Calculations on tetragonal SnTiSe4 [I-4] with DFT (r2SCAN) yield a theoretical band gap of 0.82 eV. With DFT (PBE), we obtain for TaNbN2 [C2/m] (-2.4% uniaxial strain along [100], other dimensions held) a density of states within about 0.2 eV of the Fermi level of 0.359 states/eV per atom, an energy relative to the unstrained cell of 10.07 meV/atom and a uniaxial stress, positive in tension of -12.00 GPa. With DFT (PBEsol), we obtain for rhombohedral InGa2AlO6 [R3] (-1.5% strain applied along the [0001] axis) an energy relative to the unstrained cell of 2.066 meV/atom and a uniaxial stress, positive in tension of -3.884 GPa. With DFT (PBEsol), we obtain for orthorhombic BaSrTi2O6 [Amm2] ((010) biaxial strain, ε = +1%) a lattice constant a of 7.925 Å, a lattice constant b of 5.561 Å, a lattice constant c of 5.657 Å, a density of 5.551 g/cm³, a mean distance to the nearest neighbour of 2.064 Å and a shortest distance from Ti to its first shell of neighbours of 1.872 Å. Calculations on cubic Sc2Sn2O7 [Fd-3m] (pressure: 6 GPa) with PET-OMat-S (machine-learned potential) yield a volume of 11.7 Å³/atom. With DFT-LDA, we obtain for monoclinic CoAuAg6In4 [Cm] a volume of 17.2 Å³/atom. Calculations on NaHHf2O5 [Cm] with DFT (r2SCAN) yield a hole mass (harmonic mean over directions) of 1.575 m_e. Calculations on orthorhombic BiSbSe3 [Immm] with DFT (PBE) yield a theoretical band gap of 0.00 eV.